DFT results

Calculations on monoclinic ordered Hf₀.₂₅Ti₀.₇₅Si (space group Pm) with MACE-MPA-0 (machine-learned potential) yield a mean atomic volume of 15.4 Å^3/atom.

With r2SCAN+D3(BJ), we obtain for hexagonal GaBNAs (space group P6̄m2) (at 1 gigapascals) a relative volume change of -4.605 %.

Calculations on BaPI (space group Cc) with PW91 yield a lowest optical-branch frequency at the BZ center (negative for an imaginary mode) of 31.89 cm-1.

With optB86b-vdW, we obtain for a sheet of TiHfS₂Se₂ (+0.8% equibiaxial in-plane strain) a calculated Eg of 0.22 eV.